DFT results

When the point defect Li_Be in MgBe₁₂C₅N₂ (R3̄m, No. 166) is calculated with a hydrogen-like model (on r2SCAN+rVV10's band mass) (remark: a hydrogen-like estimate), the acceptor level above the VBM is 0.06 eV and the depth ΔE of the deepest defect level from the closer of Ec and Ev is 0.06 eV.
We ran r2SCAN, against HSE06's band edges on Ca on Y's site in YAgBr2Cl2 (Cmmm) and found that its acceptor level above the VBM is 0.93 eV, its depth ΔE of the deepest defect level from the closer of Ec and Ev is 0.93 eV, its defect PL peak position is 2.19 eV and its classical carrier capture barrier ΔEb is 1.89 eV.
When the point defect Rb_Sr in BaSr₃Te₂Se₂ (R3̄m, No. 166) is calculated with r2SCAN, against HSE06's band edges, the acceptor level above the VBM is 0.28 eV, the depth ΔE of the deepest defect level from the closer of Ec and Ev is 0.28 eV, the acceptor-related emission peak energy is 1.88 eV and the classical carrier capture barrier ΔEb is 2.47 eV.
We ran r2SCAN, against HSE06's band edges on P on S's site in Be2SeS (Pna21) and found that its acceptor level above the VBM is 1.16 eV, its depth ΔE of the deepest defect level from the closer of Ec and Ev is 1.16 eV, its acceptor-related emission peak energy is 2.76 eV and its classical carrier capture barrier ΔEb is 4.57 eV.
We ran r2SCAN+rVV10, against HSE06's band edges on Sn on Sb's site in KNaSb2S4 (C2) and found that its acceptor level above the VBM is 0.62 eV and its depth ΔE of the deepest defect level from the closer of Ec and Ev is 0.62 eV.
We ran r2SCAN, against HSE06's band edges on Rb on Sr's site in SrMgSbI (P3m1) and found that its acceptor level above the VBM is 0.37 eV and its depth ΔE of the deepest defect level from the closer of Ec and Ev is 0.37 eV.
We ran r2SCAN+rVV10, against HSE06's band edges on the point defect Li_Mg in Mg₃OsI₈ (P6₃mc, No. 186) and found that its acceptor level above the VBM is 0.87 eV, its depth ΔE of the deepest defect level from the closer of Ec and Ev is 0.87 eV, its acceptor-related emission peak energy is 1.90 eV and its classical carrier capture barrier ΔEb is 7.60 eV.
When Ca on In's site in NaInO2 (R-3m) is calculated with r2SCAN, against HSE06's band edges, the acceptor level above the VBM is 1.09 eV and the depth ΔE of the deepest defect level from the closer of Ec and Ev is 1.09 eV.
When the point defect Hᵢ in LaBiSbI₃ (P3, No. 143) is calculated with a hydrogen-like model (on r2SCAN+rVV10's band mass) (remark: a hydrogen-like estimate), the acceptor level above the VBM is 0.09 eV and the depth ΔE of the deepest defect level from the closer of Ec and Ev is 0.09 eV.
When P on S's site in Hf3Zr3W4N6S8Br4F2 (P3) is calculated with r2SCAN+rVV10, against HSE06's band edges, the acceptor level above the VBM is 0.28 eV, the depth ΔE of the deepest defect level from the closer of Ec and Ev is 0.28 eV, the acceptor-related emission peak energy is 1.52 eV and the classical carrier capture barrier ΔEb is 4.77 eV.
When the point defect Be_Al in TlAlS₂ (C2/c, No. 15) is calculated with r2SCAN, against HSE06's band edges, the acceptor level above the VBM is 0.41 eV, the depth ΔE of the deepest defect level from the closer of Ec and Ev is 0.41 eV, the defect PL peak position is 1.18 eV and the classical carrier capture barrier ΔEb is 0.34 eV.
When Be on Ga's site in Be2GaAlSbAsTe2 (R3m) is calculated with a hydrogen-like model (on r2SCAN+rVV10's band mass) (remark: a hydrogen-like estimate), the acceptor level above the VBM is 0.05 eV and the depth ΔE of the deepest defect level from the closer of Ec and Ev is 0.05 eV.
When P on S's site in Cu4TiS4 (I-42m) is calculated with r2SCAN, against HSE06's band edges, the acceptor level above the VBM is 0.36 eV, the depth ΔE of the deepest defect level from the closer of Ec and Ev is 0.36 eV, the acceptor-related emission peak energy is 1.98 eV and the classical carrier capture barrier ΔEb is 17.34 eV.
We ran r2SCAN, against HSE06's band edges on the point defect Na_Mg in K₂MgTe₂ (Ibam, No. 72) and found that its acceptor level above the VBM is 0.79 eV and its depth ΔE of the deepest defect level from the closer of Ec and Ev is 0.79 eV.
We ran r2SCAN+rVV10, against HSE06's band edges on the point defect Sn_Sb in CsSbS₂ (C2/c, No. 15) and found that its acceptor level above the VBM is 1.23 eV and its depth ΔE of the deepest defect level from the closer of Ec and Ev is 1.23 eV.
We ran r2SCAN, against HSE06's band edges on the point defect Hᵢ in RbCuTe (P6₃/mmc, No. 194) and found that its acceptor level above the VBM is 0.54 eV and its depth ΔE of the deepest defect level from the closer of Ec and Ev is 0.54 eV.